Computed values

Formula; Symmetry; Method; Remark; Bulk elastic modulus [GPa]; lab value
ordered Al0.25In0.25Ga0.5P0.75As0.25; Pm; GFN1-xTB (tight binding); -; 69; -
fcc aluminum; -; r2SCAN; -; 92; bulk modulus = 72 GPa (approximate value)
ordered Nb0.75Ta0.25Al2; Cm; PET-OMAD-S (machine-learned potential); -; 129; -
ordered Si0.625Ge0.375; P-43m; r2SCAN+rVV10; -; 91; -
Cs3RbCl4; Im-3m; vdW-DF-cx; -; 24; -
Ge7C; P-43m; PET-OMAD-S (machine-learned potential); -; 82; -
ordered Cd0.5Hg0.25Zn0.25S0.5Se0.5; Aem2; PET-OMAD-S (machine-learned potential); -; 58; -
ordered CdS0.5Te0.25Se0.25; I-42m; PBEsol; -; 53; -
copper; Fm-3m; PBEsol; -; 166; bulk modulus = 139 GPa (extrapolated to 0 K)
thortveitite-type manganese pyrovanadate; -; PBE; not the ground state; 100; -
LuY2Ni3Sb3; P3m1; PET-OMat-S+D3(BJ) (machine-learned potential); -; 106; -
Cd2HgSTe2; Imm2; PET-OMat-S+D3(BJ) (machine-learned potential); -; 44; -
SiC3; Imm2; r2SCAN; -; 288; -
Ti2GaSi; Pmc2_1; SevenNet-l3i5 (machine-learned potential); -; 133; -
Hf3Zr3N6S2O; Cm; MACE-MPA-0+D3(BJ) (machine-learned potential); -; 168; -
RuCoSi2; P4/mmm; SevenNet-0 (machine-learned potential); -; 206; -
Mn6MgInC2; Fm-3m; PBEsol; doubtful; 175; -
MnCrFe8B4Si2; I4/m; PET-OMat-S (machine-learned potential); -; 192; -
Ga4AlSb5; R3m; PET-OMAD-S+D3(BJ) (machine-learned potential); -; 54; -
InMo7; Im-3m; PBE; -; 231; -
MgZn3Si4O12; C2; MACE-MPA-0 (machine-learned potential); -; 80; -
ordered Sc2Mg0.5Zn0.5O4; F-43m; rigid-ion Morse (force field); -; 163; -
ordered Hf0.2Ti0.8N; Immm; SevenNet-0 (machine-learned potential); -; 286; -
Ti2Si2N4SO; Cm; SevenNet-0+D3(BJ) (machine-learned potential); -; 96; -
pyrochlore Lu2Zr2O7; Fd-3m; r2SCAN+rVV10; -; 186; -
Ca2WSeO8; I-4; PET-OMAD-S (machine-learned potential); -; 85; -
Mn3Pd2Au; Cmmm; MACE-MPA-0 (machine-learned potential); doubtful: it relaxed to a cell whose proportions differ from the given one's by over 8%; 136; -
ordered SnZr0.5Ti0.5O3; R3m; r2SCAN+rVV10; -; 127; -
Sb4S3Se3; Pmn21; SevenNet-0+D3(BJ) (machine-learned potential); -; 25; -
CuAgI2; P-4m2; PBEsol; -; 41; -
Cd2ZnTe3; C2; PET-MAD-S 1.6+D3(BJ) (machine-learned potential); -; 43; -
ScNbSi2; Pmn21; PBE; -; 138; -